Computed values

formula, symmetry, case, functional, remark, surface energy [J m⁻²]
YB12, Fm-3m, (211) surface, DFT (r2SCAN), -, 2.9
TlPb₄LaSe₆(102) surface, "I4₁/amd, #141", -, r2SCAN+rVV10, perhaps lowered by a distortion, 0.4
Pr₂Co₂Al(20-1) surface, "C2/c, #15", -, DFT (r2SCAN), -, 1.1
PtHg₂(10-10) surface, "P-3m1, #164", -, r2SCAN+rVV10, -, 0.4
ReRuOsB6, Amm2, (131) surface, DFT (r2SCAN), -, 3.0
Cu₁₂ZnAl₂GeS₁₆(321) surface, "I-42m, #121", -, DFT (r2SCAN), perhaps lowered by a distortion, 0.7
CuMnS₂(111) surface, "I-42d, #122", -, DFT (r2SCAN), -, 0.6
Ba₃Sn₂SbO₉(0001) surface, "P-3m1, #164", -, DFT (r2SCAN), -, 0.7
Ca₂PdO₄(010) surface, "Pbam, #55", -, DFT (r2SCAN), -, 1.4
Cs₄Te₃S₃(10-1) surface, "P2₁, #4", -, r2SCAN+rVV10, -, 0.2
La₃Cu₃BiSb₃(13-41) surface, "R3c, #161", -, DFT (r2SCAN), -, 1.0
GaAlO3, R3c, (10-14) surface, DFT (r2SCAN), may be polar, 2.0